| formula | space group | system | theory | remark | result |
|---|---|---|---|---|---|
| rhombohedral Pb2ZrTiO6 (lead zirconate titanate 50/50) | R3m, rhombohedral | Cr-for-Zr substitution (Cr(Zr)) | r²SCAN | - | local magnetic moment on the Cr atom in charge state -1, within its PAW sphere 2.59 μ_B |
| orthorhombic HfO2 (hafnium(IV) oxide) | Pca21, orthorhombic | interstitial Cr atom (Cr(i)) | r²SCAN | a lower state may be missing | local magnetic moment on the Cr atom in charge state +5, within its PAW sphere 1.02 μ_B; local magnetic moment on the Cr atom in charge state +4, within its PAW sphere 1.77 μ_B; local magnetic moment on the Cr atom in charge state +3, within its PAW sphere 2.48 μ_B; local magnetic moment on the Cr atom in charge state +2, within its PAW sphere 1.71 μ_B; local magnetic moment on the Cr atom in charge state +1, within its PAW sphere 0.92 μ_B |
| cubic scandium sesquioxide | Ia-3, cubic | interstitial Cr atom (Cr(i)) | r²SCAN | a lower state may be missing | local magnetic moment on the Cr atom in charge state +5, within its PAW sphere 1.09 μ_B; local magnetic moment on the Cr atom in charge state +4, within its PAW sphere 1.76 μ_B; local magnetic moment on the Cr atom in charge state +3, within its PAW sphere 2.49 μ_B; local magnetic moment on the Cr atom in charge state +2, within its PAW sphere 1.72 μ_B; local magnetic moment on the Cr atom in charge state +1, within its PAW sphere 0.92 μ_B |